gas-phase dissociative electron attachment e⁻ + SiH2(SMe2) → SiH(SMe2) + H⁻
functional: r2SCAN-D4//ωB97X-D3(BJ)
remark: not checked against measurements
thermochemical threshold energy at 0 K: 2.42 eV